Relaxed structures from a DFT study of these cases:
- a Si dangling bond (backed by three O) with added H near the interface of SiO2 on Si(001) under 1.5% biaxial compression
- a Si dangling bond (backed by three O) near the interface of SiO2 on Si(001) under 1.5% biaxial compression

They can include metastable forms and reference structures, such as a clean host or a free molecule. Learned potentials proposed many of the starting structures, and made any amorphous part.

A periodic cell (H7O69Si133, charge -1), relaxed in r2SCAN:
209
Lattice="10.7253 0 0 0 10.7253 0 0.5164 0.1638 30.357" pbc="T T T"
O 8.128 2.723 0.247
O 2.811 8.041 0.169
Si 4.359 4.046 0.633
Si 1.641 6.975 0.6
Si 3.909 9.169 0.634
Si 1.251 1.133 0.655
Si 7.16 1.518 0.784
Si 9.302 3.726 0.79
Si 7.344 7.23 0.825
Si 9.003 8.931 0.788
Si 2.787 5.316 1.866
Si 2.824 0.033 1.987
Si 8.229 5.412 2.02
Si 0.107 8.066 1.995
Si 5.506 8.078 1.987
Si 0.068 2.54 2.108
Si 5.6 2.709 2.078
Si 8.204 10.675 2.138
Si 1.468 3.99 3.321
Si 4.16 6.651 3.3
Si 4.178 1.357 3.374
Si 6.892 4.083 3.437
Si 9.595 6.678 3.427
Si 1.463 9.414 3.368
Si 9.519 1.259 3.538
Si 6.751 9.422 3.456
Si 2.817 2.69 4.735
Si 2.82 8.022 4.687
Si 8.173 8.039 4.741
Si 5.461 0.035 4.827
Si 8.187 2.688 4.806
Si 0.181 5.324 4.779
Si 5.487 5.38 4.768
Si 0.169 10.68 4.851
Si 4.154 4.027 6.133
Si 1.511 6.699 6.124
Si 6.839 6.716 6.144
Si 4.119 9.364 6.13
Si 1.495 1.349 6.155
Si 6.831 1.366 6.176
Si 9.549 4.006 6.165
Si 9.503 9.353 6.166
Si 0.148 2.667 7.544
Si 5.492 2.705 7.529
Si 2.834 5.372 7.524
Si 8.186 5.357 7.505
Si 0.142 8.016 7.506
Si 5.488 8.057 7.515
Si 2.808 10.715 7.522
Si 8.179 10.73 7.529
Si 9.517 1.337 8.925
Si 4.148 1.35 8.876
Si 1.494 4.018 8.895
Si 6.85 4.031 8.904
Si 4.168 6.714 8.916
Si 9.534 6.682 8.884
Si 1.458 9.376 8.893
Si 6.818 9.405 8.897
Si 8.172 8.029 10.22
Si 2.838 2.687 10.273
Si 8.174 2.688 10.3
Si 10.872 5.341 10.261
Si 5.521 5.372 10.282
Si 2.807 8.058 10.282
Si 10.859 10.711 10.286
Si 5.476 10.768 10.261
Si 1.499 1.338 11.636
Si 1.487 6.667 11.641
Si 4.138 9.444 11.64
Si 9.479 9.355 11.612
Si 6.779 1.379 11.672
Si 4.187 4.027 11.659
Si 9.543 4.026 11.666
Si 6.869 6.714 11.65
Si 10.902 2.672 13.006
Si 2.874 5.369 13.035
Si 8.206 5.372 13.048
Si 10.791 7.965 12.956
Si 5.511 8.102 12.951
Si 8.094 10.679 12.953
Si 5.482 2.735 13.124
Si 2.817 10.766 13.072
Si 9.455 1.297 14.23
Si 1.411 9.3 14.256
Si 1.552 3.995 14.391
Si 4.235 6.791 14.357
Si 6.789 9.384 14.419
Si 4.14 1.386 14.527
Si 6.87 4.107 14.487
Si 9.516 6.698 14.475
Si 10.735 10.592 15.552
Si 8.243 2.644 15.699
Si 10.939 5.332 15.747
Si 2.78 8.071 15.66
Si 5.708 5.689 15.82
Si 8.147 8.072 15.82
Si 5.491 10.739 15.847
Si 3.014 2.919 15.931
O 1.08 0.876 16.277
Si 9.952 3.618 16.948
Si 4.185 4.556 17.039
Si 1.779 6.49 17.046
Si 7.144 1.141 17.11
Si 3.91 9.509 17.074
Si 9.29 9.613 17.093
Si 0.809 1.992 17.424
O 2.329 2.579 17.447
Si 6.81 7.046 17.46
O 2.99 5.54 17.592
O 8.225 10.746 17.625
H 2.991 10.448 17.772
O 4.952 3.971 18.346
H 9.563 3.994 18.315
O 6.642 1.949 18.434
O 1.119 7.148 18.376
O 9.861 8.886 18.446
Si 5.255 8.425 18.596
O 10.969 1.22 18.727
Si 6.231 3.36 19.102
O 7.489 4.386 19.116
O 9.469 6.328 19.141
Si 10.508 7.577 19.158
Si 7.889 5.955 19.331
O 5.854 9.709 19.452
O 4.633 7.407 19.733
Si 10.716 1.249 20.324
O 5.782 3.109 20.612
O 9.143 1.189 20.747
O 10.941 7.989 20.655
O 0.625 2.618 20.854
O 7.609 6.291 20.905
Si 5.505 10.283 20.937
O 0.701 10.636 20.902
O 4.519 0.834 20.965
O 3.19 3.059 21.187
Si 4.43 7.554 21.345
Si 4.617 2.378 21.452
Si 10.8 9.305 21.586
O 6.881 10.749 21.61
O 2.917 7.152 21.719
O 4.763 9.09 21.744
Si 1.714 3.317 21.811
O 1.425 4.921 21.77
O 9.206 9.529 21.799
Si 8.444 0.23 21.87
O 5.41 6.586 22.174
Si 6.924 6.069 22.368
Si 2.228 6.018 22.645
O 6.924 4.515 22.831
O 5.088 2.548 22.99
O 0.835 9.113 22.98
O 8.618 0.844 23.341
O 1.538 2.639 23.261
O 3.388 5.194 23.408
O 7.626 6.949 23.527
Si 6.124 3.494 23.816
O 1.295 6.681 23.772
H 1.929 3.024 24.054
Si 0.674 8.103 24.232
O 9.845 7.868 24.505
O 7.114 2.539 24.633
Si 7.915 1.141 24.769
H 9.853 3.369 24.807
O 5.313 4.371 24.903
Si 3.854 5.05 24.945
Si 8.439 7.229 24.904
O 6.89 10.669 25.164
O 1.4 8.71 25.505
O 2.745 4.08 25.601
O 8.617 5.85 25.724
O 3.935 6.486 25.651
O 9.066 1.312 25.885
O 7.73 8.285 25.89
Si 9.921 2.683 26.116
O 5.217 8.754 26.07
Si 6.673 9.453 26.215
O 0.795 2.555 26.378
H 2.779 10.57 26.471
Si 4.369 7.562 26.78
Si 1.998 3.46 26.905
Si 2.03 9.367 26.853
O 9.213 3.712 27.162
Si 8.837 5.272 27.222
O 3.064 8.233 27.428
O 3.075 2.542 27.668
O 5.22 4.107 27.747
O 6.836 10.02 27.721
O 1.569 4.701 27.841
O 5.23 6.774 27.906
O 0.914 9.665 27.943
O 10.049 6.087 27.954
O 5.34 1.429 28.081
O 7.484 5.442 28.079
Si 4.505 2.776 28.355
Si 5.921 5.41 28.43
O 10.247 1.25 28.451
Si 6.086 0.199 28.826
Si 0.558 5.485 28.824
Si 10.763 10.615 28.967
O 1.404 6.623 29.598
O 9.672 9.513 29.581
O 5.017 9.994 29.617
H 7.577 7.164 29.751
O 7.105 0.839 29.882
O 4.325 3.066 29.942
O 10.679 4.46 29.903
H 2.25 2.185 29.954
O 5.716 5.275 30.044
O 0.997 10.751 30.348

A periodic cell (H7O69Si133, charge +1), relaxed in HSE06:
209
Lattice="10.7253 0 0 0 10.7253 0 0.5164 0.1638 30.357" pbc="T T T"
O 2.778 8.064 0.146
O 8.189 2.671 0.239
Si 4.357 4.043 0.636
Si 1.634 6.983 0.617
Si 3.886 9.179 0.635
Si 1.275 1.295 0.737
Si 7.144 1.527 0.793
Si 9.303 3.729 0.826
Si 7.335 7.26 0.8
Si 9.001 8.965 0.791
Si 2.783 5.32 1.865
Si 2.797 0.041 1.987
Si 8.213 5.439 1.999
Si 0.101 8.084 1.998
Si 5.491 8.09 1.98
Si 5.597 2.726 2.084
Si 8.178 10.685 2.147
Si 10.761 2.586 2.205
Si 4.155 6.657 3.297
Si 4.164 1.369 3.369
Si 1.472 4.029 3.358
Si 6.891 4.104 3.435
Si 9.577 6.695 3.42
Si 1.446 9.432 3.379
Si 6.732 9.423 3.459
Si 9.486 1.256 3.571
Si 2.816 2.703 4.742
Si 2.814 8.033 4.681
Si 8.158 8.048 4.74
Si 5.447 0.049 4.822
Si 8.168 2.705 4.818
Si 0.169 5.357 4.787
Si 5.481 5.392 4.766
Si 0.156 10.688 4.867
Si 4.151 4.04 6.133
Si 1.503 6.724 6.127
Si 6.829 6.726 6.145
Si 4.11 9.376 6.125
Si 1.489 1.365 6.158
Si 6.812 1.379 6.177
Si 9.541 4.023 6.162
Si 9.488 9.358 6.168
Si 0.14 2.684 7.54
Si 5.479 2.716 7.529
Si 2.825 5.385 7.514
Si 8.178 5.368 7.503
Si 0.131 8.03 7.506
Si 5.478 8.07 7.509
Si 2.802 10.726 7.518
Si 8.166 10.742 7.521
Si 9.508 1.348 8.911
Si 4.142 1.36 8.874
Si 1.487 4.035 8.887
Si 6.842 4.039 8.895
Si 4.157 6.725 8.905
Si 9.526 6.693 8.879
Si 1.447 9.39 8.883
Si 6.81 9.416 8.89
Si 8.164 8.041 10.212
Si 2.826 2.698 10.259
Si 8.163 2.693 10.285
Si 5.512 5.382 10.265
Si 10.866 5.358 10.254
Si 2.794 8.07 10.265
Si 10.848 10.722 10.271
Si 5.476 10.779 10.256
Si 1.49 1.345 11.617
Si 4.18 4.036 11.637
Si 9.529 4.035 11.639
Si 1.476 6.691 11.634
Si 6.857 6.722 11.632
Si 9.475 9.367 11.601
Si 4.126 9.452 11.617
Si 6.786 1.382 11.672
Si 5.495 8.111 12.923
Si 10.885 2.679 12.971
Si 2.872 5.387 13.005
Si 8.195 5.377 13.019
Si 10.789 7.995 12.959
Si 8.109 10.685 12.96
Si 2.809 10.772 13.047
Si 5.473 2.741 13.099
Si 9.479 1.309 14.238
Si 1.533 4.007 14.331
Si 4.222 6.807 14.335
Si 1.409 9.337 14.267
Si 9.499 6.702 14.444
Si 6.771 9.382 14.397
Si 4.136 1.381 14.495
Si 6.857 4.111 14.454
Si 10.711 10.583 15.591
Si 8.216 2.643 15.667
Si 10.928 5.332 15.693
Si 2.774 8.08 15.653
Si 2.993 2.932 15.849
Si 5.69 5.686 15.782
Si 8.088 8.029 15.793
Si 5.482 10.736 15.827
O 0.964 0.735 16.566
Si 9.92 3.631 16.891
Si 4.159 4.553 16.974
Si 1.762 6.477 17.006
Si 9.223 9.561 17.043
Si 7.134 1.134 17.089
Si 3.918 9.506 17.072
O 2.313 2.605 17.359
Si 6.779 7.005 17.448
Si 0.794 2.053 17.471
O 2.972 5.528 17.553
O 8.222 10.742 17.601
H 3.019 10.444 17.791
H 9.507 4.046 18.239
O 4.922 3.94 18.275
O 1.079 7.097 18.347
O 6.62 1.923 18.429
O 9.824 8.846 18.398
Si 5.255 8.398 18.585
O 0.382 1.623 18.977
Si 6.173 3.332 19.064
O 9.427 6.289 19.134
Si 10.464 7.535 19.102
O 7.431 4.349 19.158
Si 7.85 5.916 19.322
O 5.865 9.656 19.486
O 4.638 7.378 19.736
Si 10.664 1.26 20.451
O 5.641 3.095 20.565
O 10.891 7.941 20.613
O 9.072 1.153 20.738
O 7.601 6.254 20.915
Si 5.481 10.227 20.948
O 0.619 10.582 20.876
O 4.473 0.766 20.974
Si 4.446 7.513 21.335
O 0.463 2.453 21.427
O 3.097 2.914 21.364
Si 4.596 2.295 21.462
Si 10.713 9.242 21.533
O 2.928 7.098 21.71
O 6.819 10.744 21.674
O 4.749 9.042 21.771
O 9.123 9.473 21.759
Si 8.391 0.183 21.855
Si 1.68 3.32 21.931
O 1.388 4.892 21.868
O 5.406 6.547 22.195
Si 6.921 6.02 22.364
Si 2.244 6.026 22.674
O 6.906 4.459 22.824
O 0.723 9.066 22.95
O 5.107 2.469 22.986
O 8.669 0.803 23.321
O 3.369 5.138 23.428
O 1.646 2.849 23.614
O 7.625 6.848 23.567
Si 6.136 3.425 23.801
O 1.345 6.693 23.815
H 0.901 2.322 23.93
Si 0.634 8.089 24.223
H 2.095 3.346 24.401
O 7.149 2.49 24.621
O 9.844 7.75 24.565
Si 7.986 1.119 24.747
O 5.296 4.269 24.902
Si 3.884 5.016 24.949
Si 8.433 7.109 24.944
O 7.038 10.617 25.211
O 1.348 8.792 25.458
O 2.7 4.031 25.564
O 8.634 5.706 25.739
O 3.958 6.432 25.666
O 9.218 1.374 25.761
O 7.731 8.171 25.938
O 5.248 8.737 26.058
Si 6.724 9.396 26.237
O 0.732 2.609 26.42
H 2.855 10.576 26.37
Si 4.391 7.551 26.765
Si 2.075 9.399 26.767
Si 9.957 2.179 26.944
Si 1.996 3.473 26.948
O 9.171 3.555 27.24
Si 8.824 5.141 27.247
O 3.056 8.236 27.347
O 3.059 2.527 27.675
O 5.166 4.111 27.721
O 6.846 9.999 27.734
O 1.604 4.72 27.86
O 5.24 6.77 27.894
O 0.967 9.823 27.851
O 5.337 1.413 28.041
O 10.035 5.961 27.961
O 7.46 5.352 28.064
O 10.112 1.191 28.201
Si 4.514 2.759 28.351
Si 5.9 5.391 28.427
Si 6.083 0.198 28.827
Si 0.559 5.456 28.867
Si 10.799 10.626 28.926
O 1.357 6.626 29.621
O 9.719 9.612 29.567
O 5.013 10.015 29.623
H 7.579 7.186 29.723
O 7.121 0.88 29.838
O 4.38 3.042 29.929
O 10.721 4.371 29.903
O 5.696 5.272 30.028
O 0.956 0.39 30.171
H 2.324 2.445 30.154

A periodic cell (H7O69Si133, net moment 1 μB), relaxed in HSE06:
209
Lattice="10.7253 0 0 0 10.7253 0 0.5164 0.1638 30.357" pbc="T T T"
O 2.784 8.053 0.171
O 8.189 2.664 0.264
Si 4.361 4.035 0.633
Si 1.636 6.972 0.628
Si 3.895 9.169 0.644
Si 1.274 1.281 0.736
Si 7.146 1.515 0.804
Si 9.304 3.722 0.844
Si 7.342 7.25 0.815
Si 9.01 8.955 0.798
Si 2.788 5.306 1.873
Si 2.798 0.031 1.993
Si 8.214 5.429 2.018
Si 0.105 8.072 2.013
Si 5.497 8.079 1.994
Si 5.597 2.718 2.09
Si 0.041 2.572 2.215
Si 8.184 10.672 2.157
Si 4.159 6.643 3.307
Si 4.167 1.358 3.377
Si 1.477 4.016 3.368
Si 6.891 4.09 3.447
Si 9.581 6.684 3.435
Si 1.451 9.42 3.39
Si 6.739 9.411 3.471
Si 9.491 1.242 3.581
Si 2.818 8.02 4.69
Si 5.449 0.037 4.831
Si 2.819 2.689 4.754
Si 8.171 2.691 4.828
Si 0.174 5.343 4.799
Si 5.482 5.378 4.779
Si 8.162 8.036 4.755
Si 0.159 10.673 4.877
Si 4.154 4.025 6.148
Si 1.508 6.709 6.138
Si 4.114 9.363 6.135
Si 1.491 1.349 6.168
Si 6.815 1.366 6.188
Si 9.545 4.008 6.173
Si 6.832 6.711 6.157
Si 9.493 9.345 6.183
Si 5.483 2.702 7.543
Si 2.829 5.371 7.529
Si 8.18 5.352 7.514
Si 0.136 8.015 7.52
Si 5.481 8.055 7.52
Si 2.802 10.71 7.528
Si 8.169 10.729 7.534
Si 0.143 2.667 7.551
Si 4.141 1.344 8.882
Si 9.51 1.333 8.926
Si 1.491 4.016 8.899
Si 6.847 4.025 8.911
Si 4.162 6.711 8.92
Si 9.53 6.675 8.89
Si 1.453 9.373 8.899
Si 6.812 9.401 8.901
Si 8.167 8.024 10.22
Si 2.831 2.682 10.274
Si 8.168 2.681 10.303
Si 10.868 5.336 10.263
Si 5.516 5.367 10.282
Si 2.8 8.053 10.284
Si 10.852 10.707 10.285
Si 5.471 10.762 10.263
Si 1.494 1.331 11.632
Si 1.483 6.66 11.643
Si 6.864 6.707 11.646
Si 9.476 9.347 11.609
Si 4.132 9.437 11.638
Si 6.775 1.37 11.674
Si 4.184 4.019 11.655
Si 9.538 4.019 11.662
Si 5.503 8.092 12.943
Si 8.089 10.666 12.949
Si 10.896 2.663 12.995
Si 2.873 5.361 13.03
Si 8.2 5.365 13.039
Si 10.788 7.959 12.955
Si 5.476 2.726 13.12
Si 2.812 10.758 13.066
Si 9.454 1.288 14.217
Si 1.411 9.293 14.254
Si 1.547 3.982 14.376
Si 4.233 6.781 14.352
Si 6.782 9.368 14.412
Si 4.134 1.374 14.519
Si 6.864 4.1 14.476
Si 9.508 6.688 14.465
Si 10.727 10.581 15.542
Si 8.238 2.633 15.676
Si 10.936 5.318 15.723
Si 2.781 8.061 15.656
Si 5.704 5.676 15.813
Si 8.13 8.05 15.812
Si 5.487 10.725 15.834
Si 3.002 2.906 15.918
O 1.062 0.854 16.29
Si 9.944 3.608 16.923
Si 4.174 4.542 17.024
Si 1.771 6.473 17.029
Si 7.141 1.133 17.089
Si 3.92 9.493 17.073
Si 9.273 9.596 17.07
Si 0.801 1.984 17.42
O 2.317 2.569 17.427
Si 6.807 7.02 17.464
O 2.982 5.526 17.572
O 8.22 10.738 17.598
H 3.002 10.433 17.767
O 4.946 3.961 18.328
H 9.534 4.004 18.277
O 6.634 1.942 18.408
O 1.097 7.122 18.354
O 9.848 8.862 18.414
Si 5.261 8.406 18.599
O 10.981 1.236 18.744
Si 6.213 3.341 19.091
O 7.471 4.364 19.132
O 9.455 6.315 19.15
Si 10.495 7.561 19.135
Si 7.884 5.926 19.346
O 5.866 9.68 19.464
O 4.649 7.391 19.745
Si 10.711 1.243 20.331
O 5.746 3.076 20.595
O 10.933 7.989 20.627
O 9.136 1.179 20.738
O 0.605 2.606 20.892
O 7.626 6.241 20.932
Si 5.511 10.257 20.94
O 0.684 10.629 20.92
O 4.508 0.792 20.962
O 3.176 3.003 21.247
Si 4.456 7.535 21.352
Si 4.611 2.329 21.454
Si 10.773 9.289 21.567
O 6.874 10.751 21.622
O 2.946 7.13 21.733
Si 1.7 3.295 21.84
O 1.445 4.905 21.779
O 4.787 9.065 21.762
O 9.181 9.513 21.779
Si 8.439 0.221 21.854
O 5.432 6.573 22.192
Si 6.931 6.02 22.384
Si 2.254 5.997 22.646
O 6.897 4.468 22.847
O 5.113 2.473 22.988
O 0.768 9.069 22.98
O 8.648 0.834 23.326
O 1.486 2.658 23.305
O 3.399 5.164 23.422
H 9.752 4.117 23.496
O 7.638 6.854 23.581
Si 6.119 3.43 23.823
O 1.335 6.662 23.784
H 1.913 3.046 24.072
Si 0.657 8.056 24.223
O 9.859 7.747 24.57
O 7.134 2.502 24.652
Si 7.982 1.137 24.757
O 5.285 4.276 24.921
Si 3.858 5.012 24.951
Si 8.45 7.113 24.954
O 7.031 10.625 25.215
O 1.365 8.715 25.49
O 2.713 4.075 25.619
O 3.973 6.446 25.659
O 9.187 1.358 25.806
O 8.632 5.716 25.766
O 7.751 8.183 25.946
O 5.263 8.738 26.073
Si 6.735 9.402 26.235
H 2.843 10.561 26.354
O 0.733 2.605 26.49
Si 4.401 7.545 26.763
Si 2.083 9.379 26.768
Si 2.009 3.475 26.939
Si 9.96 2.173 26.952
O 9.16 3.546 27.267
Si 8.831 5.131 27.261
O 3.084 8.243 27.377
O 3.068 2.519 27.687
O 5.199 4.093 27.744
O 6.861 9.992 27.745
O 1.629 4.696 27.914
O 5.248 6.761 27.902
O 0.979 9.81 27.862
O 10.047 5.947 27.979
O 5.344 1.402 28.063
O 7.478 5.359 28.1
O 10.096 1.176 28.222
Si 4.517 2.751 28.351
Si 5.912 5.386 28.432
Si 6.094 0.186 28.831
Si 0.571 5.439 28.878
Si 10.801 10.617 28.922
O 1.351 6.623 29.644
O 9.73 9.594 29.58
O 5.03 10.001 29.641
H 7.585 7.173 29.74
O 7.127 0.861 29.858
O 4.385 3.031 29.939
O 10.725 4.377 29.94
O 5.696 5.274 30.041
O 0.952 0.373 30.185
H 2.33 2.434 30.162

A periodic cell (H7O69Si133, charge -1), relaxed in HSE06:
209
Lattice="10.7253 0 0 0 10.7253 0 0.5164 0.1638 30.357" pbc="T T T"
O 2.794 8.071 0.188
O 8.229 2.659 0.279
Si 4.386 4.079 0.585
Si 1.643 6.985 0.625
Si 1.271 1.26 0.732
Si 3.91 9.179 0.65
Si 7.158 1.53 0.783
Si 9.337 3.733 0.83
Si 7.343 7.23 0.798
Si 9.013 8.927 0.799
Si 2.811 5.325 1.859
Si 2.807 0.036 1.998
Si 8.225 5.425 2.01
Si 0.113 8.072 2.023
Si 5.513 8.078 1.988
Si 5.601 2.74 2.058
Si 8.191 10.673 2.132
Si 0.064 2.582 2.211
Si 4.167 6.655 3.304
Si 4.182 1.376 3.36
Si 1.5 4.029 3.356
Si 6.895 4.093 3.435
Si 9.586 6.681 3.434
Si 1.457 9.427 3.393
Si 6.753 9.417 3.46
Si 9.501 1.245 3.561
Si 2.833 2.699 4.745
Si 2.826 8.028 4.689
Si 8.171 8.041 4.749
Si 5.46 0.047 4.815
Si 8.179 2.693 4.811
Si 0.187 5.345 4.792
Si 5.491 5.385 4.771
Si 0.161 10.683 4.872
Si 4.163 4.035 6.142
Si 1.514 6.716 6.134
Si 6.837 6.72 6.15
Si 4.122 9.376 6.126
Si 1.497 1.36 6.158
Si 6.824 1.373 6.178
Si 9.551 4.012 6.162
Si 9.499 9.352 6.178
Si 0.148 2.675 7.545
Si 5.491 2.709 7.535
Si 2.834 5.378 7.524
Si 8.187 5.359 7.504
Si 0.141 8.022 7.516
Si 5.485 8.065 7.513
Si 2.807 10.72 7.519
Si 8.173 10.736 7.528
Si 9.514 1.341 8.921
Si 4.145 1.355 8.875
Si 1.493 4.025 8.893
Si 6.851 4.035 8.904
Si 4.165 6.722 8.913
Si 9.532 6.683 8.884
Si 1.458 9.383 8.893
Si 6.814 9.411 8.896
Si 8.168 8.032 10.214
Si 2.834 2.691 10.268
Si 8.171 2.69 10.297
Si 10.869 5.345 10.259
Si 5.518 5.377 10.275
Si 2.801 8.061 10.28
Si 10.856 10.715 10.28
Si 5.473 10.772 10.258
Si 1.495 1.342 11.627
Si 4.184 4.032 11.649
Si 1.481 6.67 11.641
Si 6.864 6.718 11.642
Si 4.132 9.448 11.632
Si 9.477 9.356 11.604
Si 6.776 1.382 11.669
Si 9.538 4.03 11.658
Si 5.502 8.105 12.938
Si 8.093 10.678 12.943
Si 10.895 2.674 12.992
Si 2.868 5.369 13.027
Si 8.199 5.375 13.036
Si 10.783 7.967 12.955
Si 5.476 2.74 13.114
Si 2.81 10.768 13.061
Si 9.455 1.3 14.217
Si 1.404 9.307 14.249
Si 4.226 6.794 14.343
Si 1.539 3.992 14.379
Si 6.784 9.382 14.403
Si 4.13 1.391 14.511
Si 6.863 4.111 14.474
Si 9.503 6.694 14.47
Si 10.719 10.589 15.547
Si 2.772 8.072 15.647
Si 8.241 2.646 15.678
Si 10.927 5.32 15.735
Si 5.693 5.688 15.802
Si 8.12 8.06 15.811
Si 5.49 10.747 15.817
Si 2.987 2.909 15.921
O 1.049 0.851 16.315
Si 9.947 3.602 16.944
Si 4.162 4.553 17.012
Si 1.76 6.49 17.031
Si 3.912 9.523 17.039
Si 7.137 1.149 17.088
Si 9.264 9.602 17.073
O 2.313 2.568 17.433
Si 0.799 1.971 17.459
Si 6.785 7.036 17.452
O 2.971 5.537 17.562
O 8.214 10.751 17.593
H 2.996 10.466 17.729
O 4.94 3.972 18.308
H 9.522 4.009 18.29
O 6.631 1.963 18.402
O 1.09 7.142 18.354
O 9.845 8.877 18.417
Si 5.234 8.434 18.569
O 11.002 1.216 18.787
Si 6.206 3.364 19.083
O 7.461 4.391 19.108
O 9.442 6.329 19.118
Si 10.485 7.573 19.143
Si 7.869 5.954 19.333
O 5.852 9.692 19.44
O 4.562 7.43 19.68
Si 10.72 1.21 20.382
O 5.736 3.117 20.582
O 10.911 7.977 20.639
O 9.139 1.153 20.769
O 4.524 0.824 20.936
O 0.627 2.568 20.931
O 7.604 6.294 20.901
Si 5.492 10.265 20.922
O 0.677 10.59 20.98
O 3.184 3.001 21.303
Si 4.383 7.555 21.294
Si 4.635 2.349 21.471
Si 10.747 9.25 21.623
O 6.862 10.72 21.609
O 2.89 7.114 21.688
O 4.711 9.087 21.706
O 1.429 4.882 21.813
O 9.154 9.486 21.793
Si 8.422 0.196 21.882
Si 1.701 3.277 21.894
O 5.377 6.592 22.09
Si 6.886 6.109 22.358
Si 2.268 5.977 22.654
O 6.866 4.568 22.843
O 5.203 2.469 22.975
O 0.7 8.999 23.047
O 8.613 0.797 23.352
O 1.482 2.641 23.352
O 3.44 5.151 23.393
O 7.529 7.027 23.51
Si 6.153 3.487 23.821
O 1.417 6.643 23.828
H 1.823 3.074 24.141
Si 0.607 7.955 24.282
O 9.842 7.484 24.534
O 7.262 2.639 24.602
Si 7.971 1.207 24.777
O 5.245 4.219 24.931
Si 3.841 4.996 24.948
Si 8.321 7.183 24.933
O 6.857 10.839 25.237
O 2.647 4.109 25.597
O 4.01 6.437 25.628
O 1.239 8.628 25.584
O 9.183 1.324 25.823
O 8.105 5.899 25.842
O 7.868 8.509 25.753
O 5.31 8.724 26.025
H 10.113 4.904 26.084
Si 6.712 9.528 26.183
H 2.796 10.484 26.264
O 0.688 2.602 26.544
Si 4.476 7.519 26.736
Si 2.085 9.308 26.777
Si 1.936 3.532 26.939
Si 9.911 2.155 27.012
Si 8.974 5.085 27.073
O 3.147 8.213 27.347
O 9.027 3.41 27.451
O 3.034 2.598 27.675
O 5.215 4.108 27.728
O 6.825 10.044 27.723
O 1.585 4.766 27.902
O 5.351 6.749 27.853
O 1.085 9.762 27.959
O 5.275 1.421 28.083
O 7.591 5.259 28.115
O 9.95 6.02 28.125
O 10.115 1.08 28.222
Si 4.486 2.805 28.332
Si 6.049 5.365 28.378
Si 6.07 0.226 28.821
Si 0.523 5.497 28.88
Si 10.825 10.559 28.945
O 9.748 9.523 29.58
O 1.357 6.658 29.655
H 7.602 7.149 29.723
O 5.043 10.019 29.659
O 7.119 0.896 29.841
O 4.346 3.081 29.93
O 10.816 4.394 29.992
O 5.736 5.29 30.004
H 2.328 2.36 30.107
O 0.901 0.328 30.263
